We ran r²SCAN on Y<sub>5</sub>Ir<sub>2</sub>Bi (I4/mcm) and found that its formation energy is -0.84 eV per atom.

When GaAl2As3 (Cc) is calculated with HSE06, the volume is 22.9 Å³ per atom.